First-principles data

PET-OMat-S (machine-learned potential) gives KCu2As2 in I4/mmm a formation energy of -0.19 eV per atom.